Sc5Si2Sb2 (space group Cmce) by DFT (r2SCAN) => G 48 GPa, modulus of elasticity 119 GPa
Sc2Fe2Si2C (space group C2/m) by DFT (r2SCAN) => formation energy from the elements -0.59 eV/atom
PdAsSe (space group P213), (100) face by DFT (PBEsol) => surface energy per unit area 0.56 J/m²
CuBe2GaS4 (space group I-4), temperature: 300 by hybrid DFT (HSE06) => HSE06 BTE lattice thermal conductivity κL in the best-conducting direction at 300 K 15.60 W m⁻¹ K⁻¹, mean lattice contribution to the thermal conductivity at 300 K with all elements monoisotopic (Boltzmann equation, HSE06) 15.62 W m⁻¹ K⁻¹, 4-phonon scattering normalised by total scattering for heat-transporting modes at 300 K (phonon Boltzmann equation, HSE06 hybrid DFT) 8.6 %, phonon MFP at 50% of cumulative κL at 300 K from the HSE06 Boltzmann transport equation 248.6 nm, aa component of the lattice thermal conductivity tensor at 300 K (phonon Boltzmann equation, DFT-HSE06) 15.60 W m⁻¹ K⁻¹, lattice thermal conductivity along the b axis at 300 K from the Boltzmann transport equation with HSE06 15.60 W m⁻¹ K⁻¹
InAlO3 (space group P63/mmc) by a thermal average over PBEsol's bands (fitted to HSE06's) => electron conductivity effective mass (HSE06) 0.306 m0, valence-band conductivity effective mass based on HSE06 bands 1.871 m0
Sc2TiN3 (space group P-3m1) by DFT (PBEsol) => line resistivity at 8 nm linewidth and 300 K (square cross-section) 30.7 μΩ·cm
CuIn4AlSe8 (space group P-42m) by r²SCAN+rVV10 => ρ_calc 5.22 g/cm^3, decomposition energy (negative if stable) 8 meV atom⁻¹, E_coh per atom 3.55 eV/atom
CaNiGa4 (space group Cmcm) by G₀W₀@r²SCAN => hot-electron lifetime at 2 eV (G0W0) 12.8 fs, single-shot GW inelastic MFP of excited electrons at 2 eV 8.7 nm, single-shot GW inelastic MFP of excited electrons at 5 eV 1.2 nm, G0W0 hole lifetime at 2 eV 7.2 fs, hole IMFP at 2 eV (G0W0) 1.2 nm